1. LaZn3Al (I4mm): GAM ΔH_f -0.10 eV/atom
2. HfPtZn4 (P6/mmm): r2SCAN meta-GGA electrical resistivity at 300 K 16.7 uOhm cm
3. PtGeSi (P4/nmm, #129): GGA-PBEsol elastic tensor component C33 164.2 GPa, elastic tensor component C44 13.67 GPa, Drude plasma energy ħω_p averaged over directions 5.778 eV, in-plane Drude plasma frequency 5.682 eV, bare c-axis plasma frequency ω_p,c 5.965 eV, directionally averaged resistivity–mean free path product 12.27 10⁻¹⁶ Ω m²
4. Pb2GeSiO8 (C2/m, #12): r2SCAN+rVV10 computed E_g (direct) 0.426 eV
5. Sr2ZnI6 (C2/m, #12): r2SCAN+rVV10 harmonic mean of the directional hole effective masses 1.309 m_0
6. ScRhCu4 (F-43m, #216), in the unit cell of TiRhCu4: GGA-PBEsol average DOS within approximately ±0.2 eV of the Fermi level 0.654 states/eV per atom, Drude plasma energy ħω_p averaged over directions 3.831 eV, directionally averaged resistivity–mean free path product 12.56 10⁻¹⁶ Ω m²
7. MgTlBiCl6 (P312, #149): GGA-PBEsol (remark: doubtful) electron band mass 0.81 m_0
8. ZrAg5 (P4/mmm, #123): GGA-PBEsol (remark: without LO-TO splitting) highest-frequency Γ mode without LO–TO splitting 183 cm⁻¹
9. Hf5TiIn2 (C222, #21): HSE06 hybrid DFT (remark: doubtful: the average over energy may be far from the value at the Fermi level itself, and can even change the other way) average DOS within approximately ±0.4 eV of the Fermi level 0.624 states/eV per atom
10. stannite Cu2CdSiTe4: PET-OMAD-S (machine-learned potential) ΔH_f -0.12 eV/atom
11. TiZrCrMo3 (R3m): HISS (remark: without LO-TO splitting) highest-frequency Γ mode without LO–TO splitting 346 cm⁻¹
12. Ta2W4Ti (R-3m, #166): r2SCAN meta-GGA average DOS within approximately ±0.2 eV of the Fermi level 0.925 states/eV per atom
13. VGaO2 (R-3m, #166): r2SCAN meta-GGA (remark: doubtful: the cells may be in different spin or electronic states, so their differences needn't come from the stated change) ΔH_f -1.88 eV/atom
14. V2MoTe6 (C2/m, #12), -0.75% [010] uniaxial strain: DFT-LDA strain energy per atom 0.537 meV atom⁻¹, σ (uniaxial, tension positive) -0.886 GPa
15. VMn3Ge2C2 (P3m1, #156): DFT-LDA total magnetic moment per atom 0.62 μB/atom
16. Zr4PdHg (P4/mmm, #123): BEEF-vdW volume 21.7 Å³/atom
17. MoVB4 (P6/mmm, #191): rVV10 ΔH_f -0.45 eV/atom
18. LaPtSb (P6_3/mmc, #194): r2SCAN meta-GGA ρ 9.871 g cm⁻³, average nearest-neighbor distance 2.892 Å, unit-cell parameter a 4.583 Å, unit-cell parameter c 8.428 Å, mean distance between the antimony site and the 3 closest atoms 2.646 Å
19. In2Al3P5 (I-4m2, #119), under 3 GPa: HSE06 hybrid DFT volume 21.7 Å³/atom
20. MgZnSn (P63mc): MS1 (remark: doubtful: it includes the strain energy of another functional's geometry) ΔH_f -0.11 eV/atom
21. MgScTiCSn (Pmmm), +1.5% uniaxial strain along [010]: HSE06 hybrid DFT volume 16.9 Å³/atom
22. CsK2Br3 (Immm, #71): mBEEF electron band mass 0.43 m_0
23. HfTaTi2N2 (Pm, #6): TM average DOS within approximately ±0.2 eV of the Fermi level 0.465 states/eV per atom
24. Ti2SSe3 (Pm), -3% uniaxial strain along [100]: GGA-PBEsol computed band gap E_g 0.00 eV
25. InGaPSb (R3m, #160), +3.6% [0001] uniaxial strain: r2SCAN meta-GGA volume 28.0 Å³/atom
26. SnPb2SiO8 (Cmmm): evGW@r2SCAN computed E_g (direct) 0.730 eV
27. ZrMo2N3 (P4/mmm, #123): PBEsol+DMFT max. long-lived d moment (PM state) 0.297 μB, largest instantaneous d-electron local moment 1.738 μB, ratio of the quasiparticle effective mass to the band mass 1.259
28. CdPb2I6 (C2/m, #12), in the unit cell of MgPb2I6: rVV10 lowest ω_opt(Γ) (< 0 if imaginary) 14.03 cm⁻¹
29. RhPt2Zn3 (P4/mmm, #123): MACE-MPA-0 (machine-learned potential) (remark: without LO-TO splitting) highest-frequency Γ mode without LO–TO splitting 192 cm⁻¹
30. ε-Ti2N (P42/mnm), -0.75% uniaxial strain along [110]: GFN1-xTB (tight binding) (remark: without LO-TO splitting) highest-frequency Γ mode without LO–TO splitting 370 cm⁻¹
31. Mn2FeAl3 (P4/mmm, #123): r2SCAN meta-GGA (remark: doubtful) ΔH_f -0.25 eV/atom
32. Zr2TaCN (C2), on the lattice of Zr2VCN: GGA-PBEsol dimensionless electron–phonon coupling λ_el-ph 0.289, electron mean free path λ (300 K) 7.782 nm